DFT results

La₂Ni₃RhSn₄ (P4̄m2) / r²SCAN / Bader partial charge averaged over La sites: 1.54 e / Bader partial charge averaged over Ni sites: -0.59 e / Bader partial charge averaged over Rh sites: -0.93 e / Bader partial charge averaged over Sn sites: -0.10 e
KPaO2Se (P4mm) / r²SCAN / Bader partial charge averaged over K sites: 0.80 e / Bader partial charge averaged over Pa sites: 2.79 e / Bader partial charge averaged over O sites: -1.21 e / Bader partial charge averaged over Se sites: -1.16 e